Calculated properties

At the r²SCAN level, Sc2InAl2N5 in R-3m (-3.6% biaxial strain in the (0001) plane, other dimensions held) shows a strain energy of 54.09 meV atom⁻¹ and an average in-plane stress (σxx + σyy)/2 (tensile > 0) of -24.56 GPa.
At the PET-OMAD-S (machine-learned potential) level, MgBaAsBr in No. 129 (biaxial ε∥ = -1%, (110) plane) shows a strain energy of 1.188 meV atom⁻¹ and an average in-plane stress (σxx + σyy)/2 (tensile > 0) of -0.689 GPa.